compound  symmetry  functional  average spin moment ms per Ru site including the moments it induces [μ_B]
BaSrRuO₄  I4mm  DFT-r2SCAN  2